DFT results

| formula | space group | functional | result |
|---|---|---|---|
| Hf2BCl2 | P-3m1 | r2SCAN+rVV10 | min ω$_{opt}$(Γ) 117 cm⁻¹; highest Γ-point phonon frequency without LO–TO splitting 623 cm⁻¹ |
| Cs$_2$Nb$_3$Sn$_5$Br | P-3m1 | r2SCAN | middle plasma frequency divided by the lowest 12.3 |
| MgGa$_2$I$_8$ | C2/m | r2SCAN+rVV10 | mean atomic volume 39.2 Å³ per atom |
| Hg2MoO4 | P2/c | r2SCAN+rVV10 | calculated density 7.15 g/cc; formation energy ΔE$_{cp}$ relative to the most competing phases 51 meV atom⁻¹; cohesive energy (E$_{coh}$) 4.05 eV per atom |
| Ti2ZnN | P63/mmc | anisotropic Eliashberg theory in PBEsol | superconducting critical temperature T$_c$ (anisotropic Migdal–Eliashberg) 1.0 K |
| TlSbSe$_2$ | R3m | r2SCAN | enthalpy of formation -0.38 eV per atom |
| CaBeSiO$_4$ | I-4 | r2SCAN+rVV10 | calculated density 2.85 g/cc; cohesive energy (E$_{coh}$) 6.32 eV per atom |
| LiReO$_4$ | I4$_1$/a | r2SCAN, of the electrons alone | refractive index (RI) 1.771; refractive index anisotropy (Δn) 0.071 |
| TaNb2Ge | P42/mmc | r2SCAN | ω$_{log}$ (r2SCAN) 14.2 meV; intrinsic London penetration depth calculated with r²SCAN 83 nm; clean-limit coherence length (r2SCAN) 8 nm; r2SCAN superconducting gap anisotropy on the Fermi surface 39 %; λ$_{ep}$⟨(ħω)²⟩ with the r²SCAN functional 403 meV² |
| RbBeF$_3$ | Cmc2$_1$ | r2SCAN | calculated density 3.13 g/cc; formation energy ΔE$_{cp}$ relative to the most competing phases -1 meV atom⁻¹; cohesive energy (E$_{coh}$) 4.81 eV per atom |
| ThSiI | P-3m1 | r2SCAN+rVV10 | width of the hyperbolic energy window 0.53 eV; chroma C* 6; lightness index L* 64; a* value 4; b* component in CIE L*a*b* color space 4; smallest principal plasma frequency ħω_p 0.38 eV |
| GeSi5P4 | Imm2 | r2SCAN | enthalpy of formation -0.07 eV per atom |
| InTiTaO$_6$ | P4$_2$nm | r2SCAN | net magnetization 0.00 μB per atom |
| MgRuGe | P4/nmm | r2SCAN | formation energy ΔE$_{cp}$ relative to the most competing phases -87 meV atom⁻¹; DOS at the Fermi level 0.31 per eV per atom |
| LiSrFe$_4$P$_4$ | P4/mmm | PBEsol | computed electronic band gap 0.00 eV |
| SrBi$_2$O$_6$ | P-31m | r2SCAN | electron band mass 0.44 m_0 |